AlN, (Ge_{Al}–N_{i}) defect complex, charge -1, spin 1/2, about Cs symmetry, nucleus: Al with 4 N at 1.87 to 1.89 Å, 3.21 Å from the atom with the most spin, mean of 2 alike by DD-PBE0 on HSE06 geometries (remark: this charge is never the stable one) => quadrupole coupling constant CQ(²⁷Al) 1.72 MHz, net unpaired spin inside the atomic Voronoi polyhedron 0.010 electrons
α-Al2O3 [R-3c], point defect Pt_{Al}, charge -1, spin 1, about C3 symmetry, nucleus: Al with 6 O at 1.84 to 2.01 Å, 2.81 Å from the atom with the most spin, mean of 3 alike by HSE06 => quadrupole coupling constant CQ(²⁷Al) -1.88 MHz, ηQ 0.40, net unpaired spin inside the atomic Voronoi polyhedron -0.003 electrons, atomic s spin population ρs (PAW sphere) -0.001 electrons, spin-up minus spin-down p occupation in the atom's PAW sphere -0.001 electrons, d-projected spin magnetization within the atom's PAW sphere -0.001 electrons